Computed values

Q: What does PBEsol+DMFT give for FeRh4Si2 (0001) (No. 166) (19.9 Å slab)?
A: The largest long-lived d-shell local moment in the paramagnetic state is 2.845 μ_B and the largest instantaneous d-shell moment m_inst is 3.002 μ_B.

Task: estimate the PBEsol+DMFT result for a neutral C vacancy in RuCo2AlC (No. 123) (30 atoms per supercell).
Answer: largest long-lived d-shell local moment in the paramagnetic state 0.419 μ_B and largest instantaneous d-shell moment m_inst 1.506 μ_B

Q: What does PBEsol+DMFT give for CoPt2Ni3 (010) (No. 8) (3.9 Å slab)?
A: The largest long-lived d-shell local moment in the paramagnetic state is 1.825 μ_B and the largest instantaneous d-shell moment m_inst is 1.977 μ_B.

Q: What does PBEsol+DMFT give for a (110)-oriented slab of Cs2TlMnCl6 (around 8 Å in thickness, indices relative to the ordered structure's axes)?
A: The largest long-lived d-shell local moment in the paramagnetic state is 4.042 μ_B and the largest instantaneous d-shell moment m_inst is 4.130 μ_B.

Task: estimate the PBEsol+DMFT result for Li3RhH4 (Cmcm).
Answer: largest long-lived d-shell local moment in the paramagnetic state 0.031 μ_B and largest instantaneous d-shell moment m_inst 0.948 μ_B

Q: What does PBEsol+DMFT give for a neutral Se vacancy (site 1 of 2) in TiSn3S4Se4 (No. 5) (24 atoms per supercell)?
A: The largest long-lived d-shell local moment in the paramagnetic state is 0.088 μ_B and the largest instantaneous d-shell moment m_inst is 1.463 μ_B.

Q: What does PBEsol+DMFT give for a Co dopant on a Zn site in kesterite-type Cu2ZnGeTe4 (substituted fraction x = 1/4)?
A: The largest long-lived d-shell local moment in the paramagnetic state is 2.804 μ_B and the largest instantaneous d-shell moment m_inst is 2.866 μ_B.

Q: What does PBEsol+DMFT give for a neutral Fe-on-Ga antisite defect (next to 4 Fe, 9 Ga and 1 Sc) in ScFe5Ga7 (No. 44) (26 atoms per supercell)?
A: The largest long-lived d-shell local moment in the paramagnetic state is 2.443 μ_B and the largest instantaneous d-shell moment m_inst is 2.685 μ_B.

Q: What does PBEsol+DMFT give for Ti2NiP (001) (No. 11) (12.9 Å slab)?
A: The largest long-lived d-shell local moment in the paramagnetic state is 0.371 μ_B, the largest instantaneous d-shell moment m_inst is 1.677 μ_B and the quasiparticle mass enhancement is 1.270.

Q: What does PBEsol+DMFT give for ZrVSe4 (001) (No. 4) (13.1 Å slab)?
A: The largest long-lived d-shell local moment in the paramagnetic state is 1.187 μ_B, the largest instantaneous d-shell moment m_inst is 2.062 μ_B and the quasiparticle mass enhancement is 2.503.

Task: estimate the PBEsol+DMFT result for MnAl (Pm-3m).
Answer: largest long-lived d-shell local moment in the paramagnetic state 2.475 μ_B and largest instantaneous d-shell moment m_inst 2.912 μ_B

Task: estimate the PBEsol+DMFT result for a neutral Sb vacancy in Hf5Co2Sb (No. 69) (32 atoms per supercell).
Answer: largest long-lived d-shell local moment in the paramagnetic state 0.107 μ_B and largest instantaneous d-shell moment m_inst 1.460 μ_B